{"formula": "pristine TiN(100)", "case": "MoO2Cl2 adsorbed on a full inhibitor layer of methanethiol (bound by MeSH → CH3S* + ½ H2; 6.2 per nm²), 1.78 nm² supercell", "xc": "transition-state theory on optB88-vdW//r2SCAN+rVV10", "remark": "not checked against measurements; it binds more strongly between the inhibitors; its electronic state is in doubt; rates may be too high at low temperature; with estimated vibrations", "log10 of the rate constant of molecular desorption in s⁻¹ (250 °C)": 12.0, "log10 of the rate constant of molecular desorption in s⁻¹ (400 °C)": 13.0}
{"formula": "amorphous SiO2 with 4.1×10¹⁴ OH/cm²", "case": "Co(CO)3(NO) adsorbed, A = 1.45 nm², P = 10 Pa", "xc": "transition-state theory on ωB97M-V//r2SCAN+rVV10", "remark": "not checked against measurements; its electronic state is in doubt; one patch of a glass that a learned potential made; the slab has a lower form", "log10 of the equilibrium fractional coverage by the intact molecule, ignoring reactions (250 °C)": -7.8}